Compound  Case  Functional  Remark  C 1s core-level binding energy (CLBE, from the surface's pre-adsorption vacuum level, aligned to one measured peak) [eV]
β-Si3N4(0001) (6.0 NH2/nm², 6.0 NH/nm²)  C atom (in a molecule with no bond to the surface; bonded to H, 2 C and Hf; one of 5 alike) of intact adsorbed HfCp(NMe2)3, coverage 0.67 per nm²  PBEsol ΔSCF on r²SCAN+rVV10 geometries  its lab check passed, but had no case like this  289.19
amorphous SiO2 with 2.1 OSiMe3 and 2.1 OH per nm²  C atom (in C6H10; bonded to 2 H and 2 C; one of 2 alike) of reacted 3-hexyne (turned into C7H13 (with CH3 from the slab, on Si)), coverage 0.69 per nm²  HSE06 ΔSCF on r²SCAN+rVV10 geometries  its lab check passed, but had no case like this; one small patch, and a learned potential made the glass; the surface is metastable, as it has a lower form; other products may be lower  289.60
hydroxylated monoclinic HfO2 (-111) facet with 2.3 terminal OH and 2.3 μ-OH groups per nm²  C atom (bonded to 2 H, N and C; one of 2 alike) of intact adsorbed SiH3(NEt2), coverage 0.76 per nm²  HSE06 ΔSCF on r²SCAN+rVV10 geometries  its lab check passed, but had no case like this  289.86
anatase TiO2(101) fluorinated to 5.2 terminal and 5.2 bridging F per nm²  C atom (bonded to 3 H and O) of intact adsorbed MeOH, coverage 0.86 per nm²  r²SCAN ΔSCF on r²SCAN+rVV10 geometries  its lab check passed, but had no case like this  292.95
bare alpha-Al2O3 (0001)  C atom (bonded to 3 H and N; C-N 1.49 Å; one of 2 alike) of intact adsorbed Ta(NMe2)5, coverage 0.73 per nm²  PBEsol ΔSCF on r²SCAN+rVV10 geometries  its lab check passed, but had no case like this; partly dissociated, with a bond stretched by over 18%; at best metastable, as a reacted form is lower  290.35
adsorbate-free wurtzite-type ZnO(10-10)  C atom (in C2H3O2; bonded to 3 H and C) of reacted acetic acid (split into C2H3O2 (on Zn) and H (on O)), coverage 0.75 per nm²  PBEsol ΔSCF on r²SCAN+rVV10 geometries  other products may be lower  290.35